DFT results

Task: estimate the DFT-PBEsol result for tetragonal HfPd2Co in P4/mmm.
Answer: formation energy -0.6 eV per atom

Task: estimate the DFT-PBEsol result for cubic VAu in Pm-3m.
Answer: formation energy 0.2 eV per atom

Task: estimate the SevenNet-l3i5 (machine-learned potential) result for CsRbK2Ca4As4 in I4mm.
Answer: formation energy -0.9 eV per atom

Q: What does PET-OMat-S (machine-learned potential) give for Na2AlGaTe4 in Pc?
A: The formation energy is -0.6 eV per atom.

Task: estimate the PET-MAD-S 1.6 (machine-learned potential) result for orthorhombic SrPbZnSb2 in Cmc21.
Answer: formation energy -0.5 eV per atom

Q: What does DFT-PBEsol give for orthorhombic WPt2Co in Cmcm?
A: The formation energy is -0.2 eV per atom.

Q: What does PET-OMat-S+D3(BJ) (machine-learned potential) give for tetragonal K2SnBr6 in I4/m?
A: The formation energy is -1.5 eV per atom.
Experimentally, K2SnBr6 (phase not stated) has a formation enthalpy of -1.4026 eV/atom (298 K).

Q: What does PET-OMAD-S (machine-learned potential) give for rhombohedral IrPt in R-3m?
A: The formation energy is 0.1 eV per atom.

Task: estimate the DFT-PBEsol result for antifluorite K2SnCl6.
Answer: formation energy -1.5 eV per atom
When it is measured, the formation enthalpy is -1518 kJ/mol (single crystal, 298 K).

Q: What does MACE-MPA-0+D3(BJ) (machine-learned potential) give for hexagonal RbGaAsH in P63mc?
A: The formation energy is -0.4 eV per atom.

Q: What does SCAN+rVV10 give for trigonal W2NbS5Te in P3m1?
A: The formation energy is -0.8 eV per atom.

Q: What does r2SCAN+rVV10 give for monoclinic Pt10FeNi in P2/m (remark: not the ground state; doubtful: it includes the strain energy of another functional's geometry)?
A: The formation energy is -0.1 eV per atom.

Q: What does DFT-r2SCAN give for orthorhombic KAgO2 in Cmcm?
A: The formation energy is -0.8 eV per atom.

Q: What does vdW-DF2 give for Pb2SnZn2Te5 in R3m (remark: doubtful: it includes the strain energy of another functional's geometry)?
A: The formation energy is -0.2 eV per atom.

Task: estimate the rev-vdW-DF2 result for orthorhombic SeOCl2 in Pca21.
Answer: formation energy -0.6 eV per atom

Q: What does DFT-HSE06 give for hexagonal Hf2Cr3Si in P63/mmc (remark: doubtful: it includes the strain energy of another functional's geometry)?
A: The formation energy is 0.2 eV per atom.

Task: estimate the DFT (LDA) result for HfZr2SiC4 in P3m1 (remark: doubtful: it includes the strain energy of another functional's geometry).
Answer: formation energy -0.1 eV per atom

Task: estimate the DFT (LDA) result for triclinic Ta3NbSn2Se12 in P1 (remark: doubtful: it includes the strain energy of another functional's geometry).
Answer: formation energy -0.5 eV per atom

Q: What does DFT-r2SCAN give for rhombohedral Li4Zn3 in R-3m (starting from the C2/m structure)?
A: The formation energy is -0.2 eV per atom.

Q: What does DFT-r2SCAN give for monoclinic AuNi3Sn3 in Cm?
A: The formation energy is -0.1 eV per atom.

Q: What does r2SCAN+rVV10 give for tetragonal Hf5Pd3 in P4/mmm (remark: doubtful: it includes the strain energy of another functional's geometry)?
A: The formation energy is -0.5 eV per atom.

Q: What does r2SCAN+D3(BJ) give for C6H12N2Te4 in P-1?
A: The formation energy is 0.0 eV per atom.

Q: What does MS0 give for orthorhombic KNaNb2O6 in Amm2?
A: The formation energy is -2.7 eV per atom.

Q: What does SCAN give for cubic Ti3Sn in Pm-3m?
A: The formation energy is -0.3 eV per atom.